Within MACE-MPA-0 (machine-learned potential), C14H4Te12 in P-1 (remark: doubtful: it includes the strain energy of another functional's geometry) is found to have a formation enthalpy of 0.64 eV/atom.
Within PBEsol, GaBiSe₂ in C2/c is found to have a formation enthalpy of -0.33 eV/atom.
Within r2SCAN, Cs₂PtCl₄IBr in I4mm is found to have a formation enthalpy of -1.41 eV/atom.
Within PBEsol, RbTlF2 in Amm2 is found to have a formation enthalpy of -2.14 eV/atom.
Ge₅STe₄ in C2/m was studied in r2SCAN, where its formation enthalpy equals 0.00 eV/atom.
Within PBEsol, Co₂Pt₃Ni₂ in R3m is found to have a formation enthalpy of 0.03 eV/atom.
Within r2SCAN, AuAl₂S₃I in Cm is found to have a formation enthalpy of -0.89 eV/atom.
Si3Ge5 in R3m was studied in MACE-MPA-0 (machine-learned potential), where its formation enthalpy equals 0.01 eV/atom.
Sn₄Ge₄SeSTe₆ in P1̄ was studied in r2SCAN, where its formation enthalpy equals -0.14 eV/atom.
Within PET-OMat-S (machine-learned potential), NaHf₂Cl₆ in P3̄1m is found to have a formation enthalpy of -1.70 eV/atom.
ScNbCo4 in F-43m was studied in PBEsol, where its formation enthalpy equals -0.26 eV/atom.
Ge7S5Se2 in C2/m was studied in LDA (remark: doubtful: it includes the strain energy of another functional's geometry), where its formation enthalpy equals -0.30 eV/atom.
Within r2SCAN, PdGa2F5 in P4/mmm is found to have a formation enthalpy of -1.46 eV/atom.
CdHg₂SSe₂ in Imm2 was studied in LDA (remark: doubtful: it includes the strain energy of another functional's geometry), where its formation enthalpy equals -0.34 eV/atom.
Within r2SCAN, Fe4C3O in R-3m is found to have a formation enthalpy of 0.21 eV/atom.
Within HSE06, Sr₂PdAuIn₄ in Amm2 is found to have a formation enthalpy of -0.65 eV/atom.